Task: estimate the r²SCAN+rVV10 result for Cr2Br7Cl (Cm).
Answer: average distance from the Cr site to its 7 nearest neighbors 2.610 Å